Simulation summary

MgSc3In [Cmcm], (001) surface, 9.3 Å film / BEEF-vdW / calculated bandgap: 0.00 eV
HMgOF [Pmn21] / HSE06 / electron effective mass: 0.47 mₑ
BaLaAs [Fmmm] / HSEsol / calculated bandgap: 0.00 eV
InN [F-43m], gold substitutional on indium (Au_{In}), site fraction 1/27 / r2SCAN / a-axis length: 5.001 Å / average bond length at the dopant site (4 nearest neighbors): 2.215 Å / atomic volume change ΔΩ/Ω0: 0.094 %
Zr3Se2 [I4/mmm] / LDA / density of states N(E) averaged over approximately EF ± 0.4 eV: 0.567 states/eV per atom
NbVW [Imma] / HSE06 / density of states N(E) averaged over approximately EF ± 0.4 eV: 0.357 states/eV per atom
PtPd3Ni4 [I4/mmm] / PBEsol / transverse acoustic velocity vT in polycrystalline form: 2.693 km/s / elastic-constant Debye temperature TD: 385.2 K
TiMn2O6 [P-31m], neutral missing manganese atom (V_{Mn}), 27-atom simulation cell / PBEsol (remark: not the ground state) / cell spin magnetic moment: 11 μB / largest atomic spin magnetic moment: 2.301 μB
K2NaInBr4 [P2/m], neutral missing sodium atom (V_{Na}), 32-atom simulation cell / LDA / cell spin magnetic moment: 0.926 μB / largest atomic spin magnetic moment: 0.083 μB
Sc5PtAu4 [P4/mmm], (101) slab, film thickness 6.6 Å / PBEsol / workfunction: 3.57 eV
4H-AgI, two-dimensional crystal, 1L / HSE06+D3 / E_vac − E_CBM: 3.23 eV
ordered In0.125Ga0.875P0.125Sb0.875 [Cm], neutral missing antimony atom (V_{Sb}) (site 3 of 7), 32-atom simulation cell / LDA / calculated HOMO-LUMO gap: 0.000 eV